DFT results

According to RPBE, interfacial diffusion of Ag at the Cu(111)/Ti(0001) coincidence interface (near-coincidence match 4:3, rotated through 30°, Ti layer strained in plane by -0.6% and -0.6%) (remark: the same calculation in r2SCAN missed its lab check; an idealized interface) has a migration energy of the Ag–vacancy pair on Cu sites along [$\bar{1}$01] of 0.65 eV and a migration energy of the Ag–vacancy pair on Cu sites along [1$\bar{2}$1] of 0.65 eV.